Calculated properties

HSE06 predicts that Si on the N site adjacent to an O dopant on a N site (SiN–ON) in beta-Si3N4 (global-minimum configuration found for each charge state) (remark: not checked against measurements) has a change in defect formation energy at -1.5% volumetric strain under hydrostatic deformation, charge state 0 of 249 meV, a change in defect formation energy at +1.5% volumetric strain under hydrostatic deformation, charge state 0 of -261 meV, a formation enthalpy change of the defect in charge state 0 with -2% equibiaxial strain in the (001) plane of 363 meV, a formation enthalpy change of the defect in charge state 0 with uniaxial loading along [100] to -1% strain, preferred orientation of -108 meV and a formation enthalpy change of the defect in charge state 0 with uniaxial loading along [100] to +1% strain, preferred orientation of -177 meV.
HSE06 gives an interstitial H atom adjacent to a Hf monovacancy (H_i–V_Hf) in tetragonal HfSiO4 [#141] (global-minimum configuration found for each charge state) (remark: not checked against measurements) a formation energy change ΔE_form at the VBM for defect charge -1 and a -1.5% hydrostatic change in cell volume of 81 meV, a formation energy change ΔE_form at the VBM for defect charge -1 and a +1.5% hydrostatic change in cell volume of -136 meV, a change in defect formation energy at -2% biaxial strain in the (001) plane for charge state -1, with the Fermi level at the VBM of -98 meV, a change in defect formation energy at +2% biaxial strain in the (001) plane for charge state -1, with the Fermi level at the VBM of -232 meV, an E_form(ε = -1%) − E_form(ε = 0), uniaxial σ ∥ [100], q = -1, EF = EV, lowest-energy orientation of -60 meV and an E_form(ε = +1%) − E_form(ε = 0), uniaxial σ ∥ [100], q = -1, EF = EV, lowest-energy orientation of -92 meV.
HSE06 predicts that a N dopant on an O site adjacent to a N dopant on an O site (NO–NO) in monoclinic InGaZnO4 [#10] (cation-ordered structure, lowest-energy configuration for each charge state) (remark: the supercell may bias an open shell's anisotropy; not checked against measurements) has a formation energy change ΔE_form at the VBM for defect charge -1 and a -1.5% hydrostatic change in cell volume of 57 meV, a formation energy change ΔE_form at the VBM for defect charge -1 and a +1.5% hydrostatic change in cell volume of -62 meV, a change in defect formation energy at -2% biaxial strain in the (001) plane for charge state -1, with the Fermi level at the VBM of 160 meV, a change in defect formation energy at +2% biaxial strain in the (001) plane for charge state -1, with the Fermi level at the VBM of -117 meV, a change in defect formation energy at -1% strain under uniaxial stress along [100], charge state -1, Fermi level at the VBM of 12 meV and a change in defect formation energy at +1% strain under uniaxial stress along [100], charge state -1, Fermi level at the VBM of -10 meV.
HSE06 predicts that C on As's site in cubic BAs [F-43m] (in its lowest form at each charge) (remark: not checked against measurements) has a formation energy change ΔE_form at the VBM for defect charge -1 and a -1.5% hydrostatic change in cell volume of -237 meV, a formation energy change ΔE_form at the VBM for defect charge -1 and a +1.5% hydrostatic change in cell volume of 228 meV, a change in defect formation energy at -2% biaxial strain in the (001) plane for charge state -1, with the Fermi level at the VBM of -601 meV, a change in defect formation energy at +2% biaxial strain in the (001) plane for charge state -1, with the Fermi level at the VBM of 257 meV, a change in defect formation energy at -1% strain under uniaxial stress along [110], charge state -1, Fermi level at the VBM of -189 meV and a change in defect formation energy at +1% strain under uniaxial stress along [110], charge state -1, Fermi level at the VBM of 65 meV.
HSE06 gives a N dopant on an O site (NO) in cubic Cu2O [#224] (global-minimum configuration found for each charge state) (remark: not checked against measurements) a formation energy change ΔE_form at the VBM for defect charge -1 and a -1.5% hydrostatic change in cell volume of -28 meV, a formation energy change ΔE_form at the VBM for defect charge -1 and a +1.5% hydrostatic change in cell volume of 27 meV, a strain-induced change in formation energy of the defect in charge state -1 with the Fermi level at the valence band maximum, most favourable orientation, (001) biaxial strain of -2% of -68 meV, a strain-induced change in formation energy of the defect in charge state -1 with the Fermi level at the valence band maximum, most favourable orientation, (001) biaxial strain of +2% of -88 meV, an E_form(ε = -1%) − E_form(ε = 0), uniaxial σ ∥ [110], q = -1, EF = EV, lowest-energy orientation of -25 meV and an E_form(ε = +1%) − E_form(ε = 0), uniaxial σ ∥ [110], q = -1, EF = EV, lowest-energy orientation of -16 meV.
HSE06 predicts that an Al dopant on a Ga site (AlGa) in wurtzite GaN [#186] (global-minimum configuration found for each charge state) (remark: not checked against measurements) has a change in defect formation energy at -1.5% volumetric strain under hydrostatic deformation, charge state 0 of -39 meV, a change in defect formation energy at +1.5% volumetric strain under hydrostatic deformation, charge state 0 of 37 meV, a formation enthalpy change of the defect in charge state 0 with -2% equibiaxial strain in the (001) plane of -74 meV, a formation enthalpy change of the defect in charge state 0 with +2% equibiaxial strain in the (001) plane of 67 meV, a ΔEf (q = 0) at -1% strain under uniaxial stress along [100] of -12 meV and a ΔEf (q = 0) at +1% strain under uniaxial stress along [100] of 12 meV.
HSE06 gives an interstitial Cr atom adjacent to B on a lattice site (Cr_i–B_Si) in diamond cubic Si [#227] (global-minimum configuration found for each charge state) a formation energy change ΔE_form at the VBM for defect charge +1 and a -1.5% hydrostatic change in cell volume of -77 meV, a formation energy change ΔE_form at the VBM for defect charge +1 and a +1.5% hydrostatic change in cell volume of 73 meV, a strain-induced change in formation energy of the defect in charge state +1 with the Fermi level at the valence band maximum, most favourable orientation, (001) biaxial strain of -2% of -113 meV, an E_form(ε = -1%) − E_form(ε = 0), uniaxial σ ∥ [110], q = +1, EF = EV, lowest-energy orientation of 16 meV and an E_form(ε = +1%) − E_form(ε = 0), uniaxial σ ∥ [110], q = +1, EF = EV, lowest-energy orientation of 40 meV.
PBEsol gives Hf on a lattice site (HfTi) in alpha-Ti (remark: this method missed its lab check) a ΔE^f (hydrostatic, ΔV/V0 = -1.5%) of 58 meV, a ΔE^f (hydrostatic, ΔV/V0 = +1.5%) of -56 meV, a formation energy relative to the unstrained crystal at -2% biaxial strain in the (001) plane of 96 meV, a formation energy relative to the unstrained crystal at +2% biaxial strain in the (001) plane of -92 meV, a formation energy relative to the unstrained crystal at -1% strain under [100] uniaxial stress of 13 meV and a formation energy relative to the unstrained crystal at +1% strain under [100] uniaxial stress of -14 meV.